Simulation summary

At the a collision-limit estimate on CCSD(T)//PBE0-D3(BJ) level, the gas-phase reaction TeMe(NH2) → TeMe + NH2 (remark: not checked against measurements; spin-orbit coupling is treated only roughly) shows a maximum possible log10 k∞ at 200 °C, k∞ in s⁻¹ of -6.3, a maximum possible log10 k∞ at 300 °C, k∞ in s⁻¹ of -2.1 and a maximum possible log10 k∞ at 400 °C, k∞ in s⁻¹ of 0.8. At the a collision-limit estimate on CCSD(T)//PBE0-D3(BJ) level, the gas-phase reaction Rh(thd)(CO)2 → Rh(thd)(CO) + CO (thd: 2,2,6,6-tetramethyl-3,5-heptanedionato) (remark: not checked against measurements) shows a maximum possible log10 k∞ at 200 °C, k∞ in s⁻¹ of -5.7, a maximum possible log10 k∞ at 300 °C, k∞ in s⁻¹ of -1.4 and a maximum possible log10 k∞ at 400 °C, k∞ in s⁻¹ of 1.5. At the a collision-limit estimate on PBE0-D3(BJ) level, the gas-phase reaction Ti(iPr)(NMe2)3 → Ti(NMe2)3 + iPr (remark: not checked against measurements) shows a maximum possible log10 k∞ at 200 °C, k∞ in s⁻¹ of -4.3, a maximum possible log10 k∞ at 300 °C, k∞ in s⁻¹ of -0.1 and a maximum possible log10 k∞ at 400 °C, k∞ in s⁻¹ of 2.8. According to a collision-limit estimate on r²SCAN-D4//PBE0-D3(BJ), the gas-phase reaction InFCl2 → InFCl + Cl (remark: not checked against measurements) has a maximum possible log10 k∞ at 200 °C, k∞ in s⁻¹ of -21.6, a maximum possible log10 k∞ at 300 °C, k∞ in s⁻¹ of -14.9 and a maximum possible log10 k∞ at 400 °C, k∞ in s⁻¹ of -10.1.